First-principles data

[r2SCAN meta-GGA] Ir₇NiGe₄ (C2/m, no. 12): density of electronic states g(E) within roughly 0.4 eV on either side of the Fermi level = 0.566 states/eV per atom
[GGA-PBEsol] (001)-oriented Ca₄Ir surface (I4₁/amd, no. 141), film thickness 8.1 Å: density of electronic states g(E) within roughly 0.4 eV on either side of the Fermi level = 0.673 states/eV per atom
[DFT-LDA] BaIrO₅ (P1̄, no. 2), substitutional nickel impurity at the iridium site (Ni(Ir)), site fraction 1/4: density of electronic states g(E) within roughly 0.4 eV on either side of the Fermi level = 0.544 states/eV per atom, spin polarization near E_F = -39.12 %, total magnetization of the cell = 2.373 Bohr magnetons, largest atomic spin magnetic moment = 0.665 Bohr magnetons
[HSE06 hybrid DFT] NbMo₁₅ (Pm3̄m, no. 221), neutral niobium on the molybdenum site (Nb(Mo)) (site 1 of 4), 32-atom simulation cell: density of electronic states g(E) within roughly 0.4 eV on either side of the Fermi level = 0.419 states/eV per atom